DFT results

## CoPdNi6 in Cmmm
r2SCAN results
D(E) averaged from about 0.4 eV below to about 0.4 eV above E_F: 1.048 states/eV per atom
spin polarisation near the Fermi level: -73.52 %
largest local magnetic moment (spin contribution): 1.955 μB

## RuAsP in P2/m, S_P, doped with 12.5% sulfur
HSE06 results
theoretical gap between the highest occupied and lowest unoccupied levels: 0.000 eV

## (110) MgPd₅Al₄ surface in P4/mmm, thickness t = 8.6 Å
r²SCAN+D3(BJ) results
theoretical energy gap: 0.0 eV

## Ca₃Ag₂ in P4/mbm
HSE12s+SOC results
D(E) averaged from about 0.2 eV below to about 0.2 eV above E_F: 0.670 states/eV per atom

## Mg3Y3PdCuAl in P3
PBEsol+U results
D(E) averaged from about 0.4 eV below to about 0.4 eV above E_F: 0.752 states/eV per atom

## Hf2ZrC2N in P-3m1, (11-20) surface, 9.8 Å film
GAM results
D(E) averaged from about 0.2 eV below to about 0.2 eV above E_F: 0.320 states/eV per atom

## SrLaCu2Sb2 in P-3m1
r2SCAN results
unit cell dimension a: 4.446 angstrom
unit-cell parameter c: 8.936 angstrom
theoretical density: 6.483 g/cm3
avg. NN distance r_NN: 2.828 angstrom
shortest interatomic distance d_min: 2.577 angstrom

## (100) NbRhNi₂ surface in Pmmn, thickness t = 8.5 Å
HSE06 results
remark: doubtful: it includes the strain energy of another functional's geometry
γ_surf: 2.4 J m-2

## SrAuP in I4̄m2, neutral P_Au, 30-atom simulation cell, with respect to the elemental phases
r²SCAN+D3(BJ)-ATM results
remark: doubtful: it includes the strain energy of another functional's geometry
E_form: 0.6 eV

## ZnPbTi4N2 in P-6m2, neutral Ti vacancy (site 1 of 2), 32-atom cell
LDA results
D(E) averaged from about 0.4 eV below to about 0.4 eV above E_F: 0.626 states/eV per atom

## indium sulfide in Cmc2₁, free-standing 2D crystal, 2 layers thick
rVV10 results
CBM depth below vacuum: 5.5 eV

## (010) ScTiGe₄ surface in Amm2, thickness t = 9.3 Å
BEEF-vdW results
remark: doubtful: it includes the strain energy of another functional's geometry
γ_surf: 1.5 J m-2